Computed values

Compound  Symmetry  Theory  Mean free path of conduction electrons at 300 K with the r2SCAN meta-GGA [nm]
rock-salt ScSe  #225  phonons alone in r2SCAN, at 300 K  1.8
tetragonal CaPt2AuB  #107  phonons alone in r2SCAN, at 300 K  19.7
tetragonal Cu3In  #139  phonons alone in r2SCAN, at 300 K  18.7
hexagonal Zr3AlC3  #194  phonons alone in r2SCAN, at 300 K  7.7
MgHf3B8  P6/mmm  phonons alone in r2SCAN, at 300 K  37.2
tetragonal Ni5SbTe2  #139  phonons alone in r2SCAN, at 300 K  5.3
tetragonal Sm9Ga4  #87  phonons alone in r2SCAN, at 300 K  1.9
trigonal Ti3CN2  #164  phonons alone in r2SCAN, at 300 K  4.9
monoclinic Sc5O6  #12  phonons alone in r2SCAN, at 300 K  4.0
trigonal Sc2NH2  #164  phonons alone in r2SCAN, at 300 K  6.6
tetragonal Sc4MgPdAu9  #79  phonons alone in r2SCAN, at 300 K  11.4
Rh3Sn2Bi  P-62m  phonons alone in r2SCAN, at 300 K  12.8
SrCu9Au4  I4/mcm  phonons alone in r2SCAN, at 300 K  15.4
Y2Au3Al5  Cmc21  phonons alone in r2SCAN, at 300 K  8.8
TiVOs6B16  R3m  phonons alone in r2SCAN, at 300 K  5.4
cubic ErHg2In  #225  phonons alone in r2SCAN, at 300 K  9.1